Computed values

Crystal; Space group; Theory; Bulk modulus B [GPa]
La4Ir2Ag; R-3m; r2SCAN+rVV10; 34